First-principles data

At the r2SCAN+rVV10 level, ThAsTe [P4/nmm] (no spin) shows a shear modulus G of 38.9 GPa and a Young's modulus E of 101 GPa.
According to HSE06, RbCuCl2 [C2/c] has a theoretical minimum direct band gap of 3.84 eV.
At the r2SCAN level, AgHoSe2 [R-3m, #166] shows an atomic volume of 30.0 Å3/atom.
According to PBE, Gd2PdCd [Fm-3m] has a net spin moment of 0.00 μB per atom.
At the r2SCAN+U+rVV10 level, MnRb2Br4 [I4/mmm, #139] shows a largest atom-resolved magnetic moment of 4.51 μB, a magnetization of 0.00 T and an energy advantage of parallel spin alignment over the best alternative arrangement of -29 meV per magnetic atom.
According to r2SCAN+rVV10, MoVLiF6 [P4_2nm, #102] has an enthalpy of formation of -2.91 eV per atom.
According to PBE, Ga6Ce [P4/nbm, #125] has an enthalpy of formation of -0.32 eV per atom.
According to r2SCAN, MnHgTe [P4/nmm, #129] has an atomic volume of 30.9 Å3/atom.